Calculations on a neutral Ge vacancy in LaRu2GeN (Cmcm) (30-atom cell) with DFT-r2SCAN yield an average outward breathing displacement of the defect's nearest neighbours of -0.121 Å and a maximum displacement of a host atom from its unrelaxed position of 0.318 Å.
With DFT-r2SCAN, we obtain for the neutral point defect Ni_Ti in cubic TiNi4Au intermetallic (F-43m) (supercell of 24 atoms) an average outward breathing displacement of the defect's nearest neighbours of -0.001 Å and a maximum displacement of a host atom from its unrelaxed position of 0.002 Å.
With r2SCAN+D3(BJ), we obtain for the neutral point defect In_Se (site 4 of 4) in trigonal In3Se2S (P3m1) (supercell of 48 atoms) an average outward breathing displacement of the defect's nearest neighbours of -0.077 Å and a maximum displacement of a host atom from its unrelaxed position of 0.077 Å.
Calculations on the neutral point defect Sr_Ca (next to 3 Ca, 1 Sr and 12 Zn) in trigonal ordered Sr0.25Ca0.75Zn2 (P3m1) (supercell of 36 atoms) with DFT-r2SCAN yield an average outward breathing displacement of the defect's nearest neighbours of 0.043 Å and a maximum displacement of a host atom from its unrelaxed position of 0.087 Å.
With DFT-r2SCAN, we obtain for the neutral point defect V_Ni (site 2 of 3) in monoclinic palladium nickel nitride (PdNi3N) (C2/m) (supercell of 30 atoms) an average outward breathing displacement of the defect's nearest neighbours of 0.095 Å and a maximum displacement of a host atom from its unrelaxed position of 0.140 Å.
Calculations on the neutral point defect Co_Al in trigonal CoCuAl intermetallic (P3m1) (supercell of 27 atoms) with DFT-r2SCAN yield an average outward breathing displacement of the defect's nearest neighbours of -0.027 Å and a maximum displacement of a host atom from its unrelaxed position of 0.065 Å.
With DFT-r2SCAN, we obtain for the neutral point defect V_Sc (site 1 of 2) in monoclinic Sc3AsTe2 (C2/c) (supercell of 36 atoms) an average outward breathing displacement of the defect's nearest neighbours of -0.001 Å and a maximum displacement of a host atom from its unrelaxed position of 0.134 Å.
Calculations on the neutral point defect V_Se (next to 2 Al and 1 Sb) in monoclinic AlSbSe4 (C2/m) (supercell of 36 atoms) with rVV10 yield an average outward breathing displacement of the defect's nearest neighbours of 0.250 Å and a maximum displacement of a host atom from its unrelaxed position of 0.313 Å.
Calculations on the neutral point defect V_Cu (site 7 of 7) in orthorhombic RhAuCu14 intermetallic (Amm2) (supercell of 48 atoms) with DFT-r2SCAN yield an average outward breathing displacement of the defect's nearest neighbours of -0.023 Å and a maximum displacement of a host atom from its unrelaxed position of 0.092 Å.
Calculations on the neutral point defect Ga_Al (site 1 of 2) in monoclinic gallium aluminum nitride (GaAl2N3) (C2/m) (supercell of 48 atoms) with DFT-HSE06 yield an average outward breathing displacement of the defect's nearest neighbours of 0.036 Å and a maximum displacement of a host atom from its unrelaxed position of 0.039 Å.
With DFT-r2SCAN, we obtain for the neutral point defect V_Pt (site 2 of 3) in tetragonal Ca2Pt4ZnSn3 intermetallic (P-4m2) (supercell of 30 atoms) an average outward breathing displacement of the defect's nearest neighbours of -0.279 Å and a maximum displacement of a host atom from its unrelaxed position of 0.295 Å.
With DFT-r2SCAN, we obtain for the neutral point defect Ti_Mo (site 1 of 3) in trigonal zirconium titanium molybdenum nitride (Zr2TiMo3N6) (P312) (supercell of 36 atoms) an average outward breathing displacement of the defect's nearest neighbours of -0.042 Å and a maximum displacement of a host atom from its unrelaxed position of 0.070 Å.
Calculations on a neutral Pb vacancy in PbHfO3 (R3m) (35-atom cell) with DFT-r2SCAN yield an average outward breathing displacement of the defect's nearest neighbours of 0.259 Å and a maximum displacement of a host atom from its unrelaxed position of 0.347 Å.
Calculations on the neutral point defect V_Mn in cubic barium iridium manganese oxide (Ba2IrMnO6) (Fm-3m) (supercell of 40 atoms) with DFT-r2SCAN yield an average outward breathing displacement of the defect's nearest neighbours of 0.130 Å and a maximum displacement of a host atom from its unrelaxed position of 0.130 Å.
Calculations on the neutral point defect V_Ti in cubic Ti6Ni7Al16 intermetallic (Fm-3m) (supercell of 29 atoms) with DFT-r2SCAN yield an average outward breathing displacement of the defect's nearest neighbours of -0.015 Å and a maximum displacement of a host atom from its unrelaxed position of 0.258 Å.
Calculations on neutral vanadium on the manganese site in tetragonal V2MoMn intermetallic (P4/mmm) (supercell of 32 atoms) with DFT-r2SCAN yield an average outward breathing displacement of the defect's nearest neighbours of 0.038 Å and a maximum displacement of a host atom from its unrelaxed position of 0.038 Å.
Calculations on a neutral O vacancy (next to 1 O) in Ag6TeO8 (R-3) (30-atom cell) with DFT-r2SCAN yield an average outward breathing displacement of the defect's nearest neighbours of -0.665 Å and a maximum displacement of a host atom from its unrelaxed position of 0.665 Å.
With DFT-r2SCAN, we obtain for the neutral point defect Al_Sb (next to 1 Al and 3 In) in trigonal InAl5P4Sb2 (P3m1) (supercell of 48 atoms) an average outward breathing displacement of the defect's nearest neighbours of -0.120 Å and a maximum displacement of a host atom from its unrelaxed position of 0.237 Å.
With DFT-r2SCAN, we obtain for the neutral point defect V_Se in monoclinic FeSeO3F (P2_1/c) (supercell of 48 atoms) (remark: not the ground state; doubtful: the result may have an error that comes from the set-up or the analysis) an average outward breathing displacement of the defect's nearest neighbours of -0.236 Å.
Calculations on the neutral point defect V_Te (site 3 of 3) in monoclinic barium aluminum telluride (Ba2AlTe4) (P2_1/m) (supercell of 28 atoms) with DFT-r2SCAN yield an average outward breathing displacement of the defect's nearest neighbours of 1.013 Å and a maximum displacement of a host atom from its unrelaxed position of 1.020 Å.
With DFT-r2SCAN, we obtain for the neutral point defect W_Si (site 4 of 5) in monoclinic W4MoGe5Si5 (Cm) (supercell of 30 atoms) an average outward breathing displacement of the defect's nearest neighbours of 0.018 Å and a maximum displacement of a host atom from its unrelaxed position of 0.059 Å.
With DFT-HSE06, we obtain for the neutral point defect V_O (site 6 of 6) in monoclinic magnesium cadmium zinc oxide (MgCdZn4O6) (Pm) (supercell of 24 atoms) an average outward breathing displacement of the defect's nearest neighbours of -0.108 Å and a maximum displacement of a host atom from its unrelaxed position of 0.458 Å.
With DFT-r2SCAN, we obtain for the neutral point defect V_W in tetragonal indium gallium tungsten oxide (InGaWO6) (P-42_1m) (supercell of 36 atoms) an average outward breathing displacement of the defect's nearest neighbours of 0.105 Å and a maximum displacement of a host atom from its unrelaxed position of 0.494 Å.
With DFT-r2SCAN, we obtain for the neutral point defect V_Ga (site 3 of 4) in monoclinic indium gallium aluminum antimonide (InGa4AlSb6) (Pm) (supercell of 24 atoms) an average outward breathing displacement of the defect's nearest neighbours of -0.180 Å and a maximum displacement of a host atom from its unrelaxed position of 0.264 Å.